## C<sub>4</sub>H<sub>12</sub>I<sub>5</sub>N (C2/c)
r2SCAN+rVV10 results
mean atoms-in-molecules (AIM) charge on C: 0.23 e
mean atoms-in-molecules (AIM) charge on H: 0.08 e
mean atoms-in-molecules (AIM) charge on N: -1.06 e
mean atoms-in-molecules (AIM) charge on I: -0.16 e

## NiAgSe<sub>3</sub> (C2/m)
r2SCAN results
mean atoms-in-molecules (AIM) charge on Ag: 0.33 e
mean atoms-in-molecules (AIM) charge on Ni: 0.54 e
mean atoms-in-molecules (AIM) charge on Se: -0.29 e

## VTl<sub>3</sub>Cl<sub>6</sub> (P2<sub>1</sub>/c)
r2SCAN+U+rVV10 results
mean atoms-in-molecules (AIM) charge on Tl: 0.76 e
mean atoms-in-molecules (AIM) charge on V: 1.79 e
mean atoms-in-molecules (AIM) charge on Cl: -0.68 e

## Bi<sub>2</sub>MgCaSr (Cmc2<sub>1</sub>)
r2SCAN+rVV10 results
mean atoms-in-molecules (AIM) charge on Sr: 1.42 e
mean atoms-in-molecules (AIM) charge on Ca: 1.36 e
mean atoms-in-molecules (AIM) charge on Mg: 1.48 e
mean atoms-in-molecules (AIM) charge on Bi: -2.13 e